First-principles data

Q: What does r2SCAN+rVV10 give for a Bi(0001) coating on YB6(111)?
A: The work of separation is 0.48 J/m², the work of adhesion (at most twice the metal's surface energy) is 0.48 J/m² and the spacing is 2.65 Å.

Q: What does r2SCAN+rVV10 with HSE06 band edges give for trigonal SiO2(01-11) covered by Li2Se(110)?
A: The valence offset (film less substrate) is 3.37 eV and the conduction offset (film less substrate) is -0.82 eV.

Q: What does DFT-r2SCAN give for a Sn/InP(001) Schottky junction?
A: The interface energy is 0.43 J/m².

Q: What does r2SCAN+rVV10 with dielectric-dependent hybrid r2SCAN band edges give for AgGaSe2(103) covered by AgAlSe2(103), lattice match 4 (remark: not checked against measurements)?
A: The valence offset (film less substrate) is -0.40 eV and the conduction offset (film less substrate) is 0.78 eV.

Q: What does r2SCAN+rVV10 give for a Pb(111) coating on PtCoO2(01−12) (remark: this method failed its lab check)?
A: The work of separation is 1.30 J/m², the work of adhesion (at most twice the metal's surface energy) is 0.93 J/m² and the contact angle is 0 degrees.

Task: estimate the r2SCAN+rVV10 result for a film of TaMoN(001) on SrAu2O4(101) (remark: this method failed a lab check: work of separation).
Answer: work of separation 2.77 J/m²

Task: estimate the r2SCAN+rVV10 with HSE06 band edges result for Ba3In2O6(001) covered by Ti5Si4(001) (remark: this method failed a lab check: a barrier's change between two metals on one substrate).
Answer: electron barrier -0.40 eV and hole barrier 2.52 eV

Task: estimate the r2SCAN+rVV10 with dielectric-dependent hybrid r2SCAN band edges result for InN(11-20) covered by MgO(100) (remark: this method missed its lab check).
Answer: valence offset (film less substrate) -2.09 eV and conduction offset (film less substrate) 5.91 eV
In the lab, the interface of MgO with InN shows a valence band offset of 1.59 eV (in size, MgO(111) on InN, photoemission) and a conduction band offset of 5.54 eV (in size, MgO(111) on InN, photoemission).

Q: What does r2SCAN+rVV10 with HSE06 band edges give for Pt3Sn(111) on AlN(10−10) (wurtzite structure)?
A: The electron barrier is 3.52 eV.

Task: estimate the r2SCAN+rVV10 with HSE06 band edges result for MgAl2Se4(0001) covered by Zr(0001) (remark: this method failed a lab check: a barrier's change between two metals on one substrate).
Answer: electron barrier 0.12 eV and hole barrier 1.84 eV

Q: What does DFT-r2SCAN give for TiSi on Si(111), with segregated Pt?
A: The interface energy is 0.91 J/m².

Q: What does r2SCAN+rVV10 with HSE06 band edges give for SiO2(001) [I-42d] covered by TbVO4(110) (remark: 4f levels left out)?
A: The valence offset (film less substrate) is 0.00 eV and the conduction offset (film less substrate) is -3.38 eV.